With harmonic transition-state theory on optB88-vdW//rev-vdW-DF2, we obtain for the Langmuir–Hinshelwood step acac(a) + NH3(a) → Hacac(a) + NH2(a) over Rh(111) (Hacac: acetylacetone (enol), acac: acetylacetonate) (remark: the same calculation in rev-vdW-DF2 missed its lab check on barriers) a log10 of the forward rate constant in site⁻¹ s⁻¹ at 200 °C and unit coverages of 3.0, a log10 of the forward rate constant in site⁻¹ s⁻¹ at 300 °C and unit coverages of 4.6, a log10 of the forward rate constant in site⁻¹ s⁻¹ at 400 °C and unit coverages of 5.7 and a log10 kb (s⁻¹ per site, unit coverages) at 300 °C of 8.4.
Calculations on layered hexagonal (held flat) GaN with Sc on 50% of the cation sites (clamped to the wurtzite phase's (0001) plane at -3% biaxial strain, one quasi-random Ga24Sc24N48 cell) with DFT (PBEsol) (remark: the same calculation in HSE06 missed its lab check) yield a calculated E_gap (counting any defect levels) of 1.6 eV.
Calculations on gaseous FeS (name: iron monosulfide) with ωB97M-V//ωB97X-D3(BJ) yield a Fe(3d) character of the hole left by vertical ionisation of 100 % and a root-mean-square radius of the orbital emptied on vertical ionisation of 0.8 angstrom.
Calculations on the reaction O-H* + (O)2AlEt* → (O)3Al* + C2H6 (later ligand exchange; following O-H* + AlEt3 → O-AlEt2* + C2H6 and then O-H* + O-AlEt2* → (O)2AlEt* + C2H6; the grafted Al is bonded to one Al, two O and one OH of the surface) on hydroxylated α-Al2O3(0001), with 15.3 bridging OH per nm² (1.37 nm² cell) with ωB97M-V//r2SCAN+rVV10 (remark: not checked against measurements) yield a reaction energy with products at infinite separation of 1.81 eV and an energy of reaction to the separated products, best of the sites examined of 1.38 eV.
Calculations on germanium incorporated on the phosphorus sublattice (GeP) in zinc-blende InP (charge -1, no free-carrier scattering, 1e20 defects/cm³) with HSE06 (partly with r2SCAN force constants) + T-matrix and Boltzmann transport (remark: the same calculation in r2SCAN missed its lab check on dopants that give free carriers; the defect's scattering is probably a little low) yield a phonon thermal conductivity at 200 K of 59.8 W m-1 K-1, a phonon thermal conductivity at 400 K of 31.3 W m-1 K-1 and a phonon thermal conductivity at 600 K of 20.6 W m-1 K-1.
With harmonic transition-state theory on RPBE//rev-vdW-DF2, we obtain for the splitting of an adsorbed P2 molecule into 2 P adatoms on Mo(110) (remark: no saddle was found on the path) a log10 kb (s⁻¹ per site, unit coverages) at 300 °C of 1.1.
Calculations on PdSe (P42/m) (r2SCAN structure) with r2SCAN + Boltzmann transport with a constant mean free path (remark: not checked against measurements; its Fermi surface is small, so slight doping could change this greatly; it has a gap, or nearly one, in some functional, so may be no metal) yield a transverse orbital magnetoresistance Δρ/ρ at Bλ = 100 T nm (averaged over three axes) of 2.0 %, a transverse orbital magnetoresistance Δρ/ρ at Bλ = 1000 T nm (averaged over three axes) of 150 %, an orbital magnetoresistance with field parallel to current (average of three axes, B times mean free path = 100 T nm) of 0.16 % and an orbital magnetoresistance with field parallel to current (average of three axes, B times mean free path = 1000 T nm) of 3.9 %.
With r2SCAN meta-GGA, we obtain for Ca and Si co-doped wurtzite GaN (8.33% and 8.33% of cation sites, respectively) (stress-free, one quasi-random Ga40Ca4Si4N48 cell, uniform polarization reversal through the layered hexagonal structure) (remark: not checked against measurements) a ferroelectric switching barrier of 438.0 meV per formula unit, a ΔE between final and initial polarization states, E_final − E_initial, with dopants kept on their original sites of 0.5 meV per formula unit and a ½ΔP on switching, c-axis component of 131.8 μC/cm2.
Calculations on the gas-phase ion-pair formation e⁻ + WF5(NHMe) → WF4(NHMe)⁺ + F⁻ + e⁻ with PBE0-D3(BJ)//ωB97X-D3(BJ) (remark: not checked against measurements) yield a thermochemical threshold at 0 K of 9.28 eV.
Calculations on an O atom (bonded to 2 In and 2 Ga; 3.96 Å from the defect) at an O vacancy holding two H (charge +2; as one H on metal and a hydroxyl; the missing O was bonded to 1 In and 3 Ga; nearest metals Ga at 1.9 Å, Ga at 2.2 Å, Ga at 2.3 Å, In at 2.5 Å and Ga at 3.6 Å) in amorphous In-Ga-O with In:Ga = 1:5 with HSE06 on r2SCAN geometries (remark: such values missed their lab check; a learned potential made the glass; the sign means little, as η is near 1) yield a C_Q (e²qQ/h) of ¹⁷O of -2.18 MHz.
Calculations on wurtzite AlN carrying Si on the cation sublattice at 4.17% site occupancy and C on the anion sublattice at 4.17% site occupancy (stress-free, one quasi-random Al46Si2C2N46 cell) with HSE06 hybrid DFT (remark: the same calculation in r2SCAN+rVV10 missed its lab check) yield a square of the thickness-mode electromechanical coupling factor kt of 7.0 %.
Calculations on Al(CH3CH(CH2)CH3)3 adsorbed on Al/Sc-terminated Al3Sc(111) with detailed balance with unit sticking on optB88-vdW//rev-vdW-DF2 (remark: the same calculation in rev-vdW-DF2 missed its lab check on binding energies) yield a log10 k_des (s⁻¹) at 200 °C of 1.4, a log10 k_des (s⁻¹) at 300 °C of 4.4 and a log10 k_des (s⁻¹) at 400 °C of 6.5.
With HSE06 at r2SCAN's lattice, we obtain for O on N's site next to a vacancy of Ga in wurtzite GaN (P63mc) (charge -2, Cs symmetry, local vibrational mode: the only one, in a phonon gap) (remark: its lab check passed, but had no case like this) a harm. freq. of 358 cm⁻¹.
With r2SCAN meta-GGA, we obtain for the germanium–nitrogen complex (GeIn–NO) in bixbyite In2O3 (Ia-3) (charge 0, C1 symmetry, local vibrational mode: the only one) a KE(defect N)/KE(mode) of 0.80, a mode kinetic energy fraction on O at 2.68 Å from the defect's N of 0.06 and a vibration angle of the defect's N atom from a ⟨110⟩ direction of 8 °.
With r2SCAN molecular dynamics, we obtain for the recoil ejection of Al from the surface of bare AlN(10-10) (kick along the outward normal to the Al atom, which has 3 Al-N bonds to the surface and lies 0.21 Å below the highest atom, 0.93 nm² cell at 0 K, one trajectory after a recoil of 13.92 eV) a maximum restoring force on the Al atom of 5.96 eV/Å, an Al height change z − z0 at the peak restoring force of 0.81 angstrom, an emission angle with respect to the normal at the moment the aluminum escapes the surface of 29 °, an E∥ of Al as it clears the surface of 0.32 eV, a substrate kinetic energy as the aluminum atom escapes from the surface of 1.01 eV and a largest slab-atom displacement at the moment the ejected Al comes clear of 0.36 angstrom.
Calculations on the reaction HfCp(NMe2)3 → Hf(C5H5)(NMe2)2* + NMe2* (HfCp(NMe2)3 = (cyclopentadienyl)tris(dimethylamido)hafnium) on bare C54 TiSi2(001) surface (1.57 nm² cell) with r2SCAN+rVV10 (remark: this method missed its lab check on barriers; a higher saddle may lie on the way; other bonds change too; the adsorbed molecule has a nearly broken bond; the slab has a lower form) yield an energy barrier with respect to the adsorbed state of 0.02 eV.
With r2SCAN meta-GGA, we obtain for an O atom (bonded to 3 Zn; 3.92 Å from the defect) at interstitial H (charge -1; as a hydroxyl; nearest metals Zn at 2.3 Å, Zn at 2.4 Å, In at 2.5 Å, In at 2.7 Å and In at 3.3 Å) in a-In–Ga–Zn–O with cation ratio In:Ga:Zn = 2:1:2 (remark: not checked against measurements; a learned potential made the glass; metals trap two of the electrons, and in HSE06 such forms are almost never as stable as charge +1; includes a lasting rearrangement of the glass; without the cell's charged background, about 0.2 eV higher per unit of positive charge; with the core hole its sign may differ) an O 1s BE shift (initial state only) vs. mean O BE of the defect-free film of -0.58 eV and an O 1s binding energy shift in the initial-state approximation, relative to the same atom without the defect of -0.06 eV.
Calculations on the zirconium vacancy (VZr) in ordered Hf0.5Zr0.5O2 (Pc) (net spin 1 μB at charge -1 and 0 μB at charge -2) with DD-r2SCAN (remark: the host also self-traps holes; such values missed their lab check) yield a classical (Franck-Condon) emission energy for radiative hole capture at charge -2 of 0.66 eV and a vertical photoionisation energy for hole release from charge state -1 of 3.83 eV.
Calculations on an H atom (neighbours In at 1.69 Å (which has 4 O); nearest O at 2.56 and 2.70 Å; H at 2.24 Å) at an O vacancy holding two H (charge 0; as two H on metals; the missing O was bonded to 2 In and 1 Ga; nearest metals In at 2.0 Å, Ga at 2.0 Å, In at 2.9 Å, Ga at 3.6 Å and Ga at 3.9 Å) in amorphous InGaZnO4 with LAK on r2SCAN geometries (remark: such values missed their lab check, which had only other elements; a learned potential made the glass; includes a lasting rearrangement of the glass) yield a ²H quadrupole coupling constant C_Q of 0.068 MHz and an asymmetry ηQ of the quadrupole coupling tensor of 0.04.
Calculations on the WCl5 + SiI3 → WCl4 + SiClI3 reaction with all species adsorbed on the Si-terminated (112) surface of the tetragonal phase of WSi2 with harmonic transition-state theory on rev-vdW-DF2 (remark: this method missed its lab check on barriers; a much lower path may exist; a reactant or product has no intact minimum; further bonds break past the saddle) yield a log10 of the forward rate constant in site⁻¹ s⁻¹ at 200 °C and unit coverages of 1.0, a log10 of the forward rate constant in site⁻¹ s⁻¹ at 300 °C and unit coverages of 3.1 and a log10 of the forward rate constant in site⁻¹ s⁻¹ at 400 °C and unit coverages of 4.5.
With CCSD(T)//ωB97X-D3(BJ), we obtain for the reaction PbCl3(g) → PbCl2(g) + Cl(g) (remark: not checked against measurements) a bond dissociation energy at 0 K of 0.97 eV.
With r2SCAN meta-GGA, we obtain for interstitial C at the coincidence interface of Al-terminated θ-CuAl2(001) with Ti(0001) (one solute atom per 1.08 nm², matched at 3:15 surface cells, rotated by 15°, Ti strained by 0.1% and -3.6%) (remark: not checked against measurements; an idealized interface, with no sites tried inside the Ti; the partner has distorted; the host has moments that may be an artifact; the interface was relaxed in a higher electronic state) a segregation energy for the energetically preferred site, interstitial solute in bulk CuAl2 as reference (negative = stable segregation) of -2.43 eV.
With HSE06-D3(BJ)//r2SCAN+rVV10, we obtain for the reaction C6H15Si* + H2 → C6H16Si + H* at a full inhibitor layer of butyl(dimethylamino)dimethylsilane (bound by SiMe2(nBu)(NMe2) + H* → SiC6H15* + C2H7N; 0.7 per nm²) on methylated amorphous SiO2 (a model of SiOCH), with 2.8 Si-CH3 and 1.4 OH per nm² (1.45 nm² cell) (remark: r2SCAN+rVV10 missed its lab check on layers' densities and losses; one patch of a glass that a learned potential made; the slab may have a lower form) an energy barrier with respect to the adsorbed state of 2.60 eV, a transition-state level, with the zero of energy at the separated reactants of 2.55 eV, an adsorbed-product state energy with respect to the isolated reactants of 1.01 eV, a reaction energy from the separated reactants to the separated products of 1.71 eV and a gaseous product desorption energy of 0.70 eV.
With ωB97M-V//r2SCAN+rVV10, we obtain for the reaction Hf* + 4 F* + 3 Si(CH3)3(OCH3)(g) → Hf vacancy + HfF(OCH3)3(g) + 3 SiF(CH3)3(g) at a top Hf atom (originally bonded to 6 F) on HfF4 surface with (100) orientation (1.52 nm² cell) (remark: r2SCAN+rVV10 missed its lab check on which materials etch) an overall reaction energy per atom removed of 3.37 eV.
With DD-PBE0 on HSE06 geometries, we obtain for interstitial silicon (Si(i)) in β-Si3N4 (charge -3, spin 1/2, about C3h symmetry, nucleus: Si with 4 N at 1.81 to 1.94 Å and 1 Si at 2.34 Å, 2.34 Å from the atom with the most spin, mean of 3 alike) a local spin population from Voronoi analysis of -0.005 electrons.
Calculations on an In atom (bonded to 5 O; 3.80 Å from the defect) at interstitial H (charge +1; as a hydroxyl; nearest metals Zn at 2.3 Å, Zn at 2.5 Å, Zn at 2.5 Å, In at 2.6 Å and Ga at 2.7 Å) in a-In–Ga–Zn–O with cation ratio In:Ga:Zn = 1:1:4 with LAK on r2SCAN geometries (remark: such values missed their lab check, which had only other elements; a learned potential made the glass) yield a ¹¹⁵In NQCC (C_Q) of -266 MHz.
Calculations on cobalt incorporated on the boron sublattice (CoB) in ZrB2 (P6/mmm) with PBEsol on r2SCAN geometries (remark: not checked against measurements; may not be converged with the cell's size) yield an E_sol(Co), μ_Co = E_bulk(Co), μ_B = E_bulk(B) of 2.87 eV.
Calculations on Al–Si co-doped polar o-phase Hf0.5Zr0.5O2 (Pca2_1) with Al on 12.5% and Si on 6.25% of cation sites, compensated by vacancies on 3.12% of O sites (stress-free, one quasi-random Hf13Zr13Al4Si2O62 cell, single domain, axis 1 the long one and 3 along the polarization as counted from fluorite) with r2SCAN meta-GGA (remark: not checked against measurements; the polar phase is strongly distorted) yield an elastic constant C11 of 229 GPa, an elastic constant C22 of 323 GPa, an elastic constant C33 of 344 GPa, an elastic constant C23 of 123 GPa, an elastic constant C13 of 76 GPa and an elastic constant C12 of 94 GPa.
Calculations on amorphous Nb2O5 with one added Li atom (Fermi level at mid-gap) with r2SCAN+rVV10 on r2SCAN geometries (remark: not checked against measurements; a learned potential made the glass) yield a lowest-energy charge state of 1 e.
With rev-vdW-DF2 on r2SCAN+rVV10 geometries, we obtain for one N2 molecule in methylated silica glass (SiCOH) with three Si atoms for every two methyl groups (simulation cell Si27C18O45H54) (at one cell's lowest site, centred 2.82 Å from the nearest atom of the undisturbed glass, closest contact N to H 2.68 Å) (remark: not checked against measurements; the glass is a bond-switching model) an insertion energy (from the gas phase, negative when bound) of -0.23 eV.
With r2SCAN meta-GGA, we obtain for the cobalt interstitial (Co(i)) in 3C-SiC (F-43m) (remark: a lower state may be missing) a m_loc(Co), q = +1, PAW-sphere projection of 1.34 Bohr magnetons and a m_loc(Co), q = 0, PAW-sphere projection of 0.74 Bohr magnetons.
With rev-vdW-DF2, we obtain for an adlayer of CO on Ni-terminated δ-Ni2Si(100) (axes b < a < c) (1.05 nm² cell) (remark: not checked against measurements; the surface itself rearranges; a forced packing, past saturation) an average E_ads at 13.4 adsorbates/nm², negative for exothermic adsorption of -0.87 eV and an average E_ads at 14.3 adsorbates/nm², negative for exothermic adsorption of -0.77 eV.